DFT results

KGaSSe (R3m), on the lattice of TlGaSSe
functional: r²SCAN+D3(BJ)
mean distance to the nearest neighbour: 2.736 Å
mean distance from the K site to its 4 nearest neighbours: 3.177 Å

Y5ScN4 (C2/m, no. 12)
functional: DFT-r2SCAN
volume: 17.7 Å³ per atom

LiTaF6 (C2/m, no. 12)
functional: DFT-r2SCAN
lowest optical phonon at the zone centre (negative if imaginary): -27.50 cm⁻¹
mean electronic relative permittivity: 2.059
long-wavelength refractive index (mean over directions): 1.435

CdSe (Fm-3m), at 2 GPa
functional: DFT-r2SCAN
computed band gap: 0.00 eV
expt.: CdSe (phase not stated) at ambient pressure: band gap 1.74 eV (bulk, direct)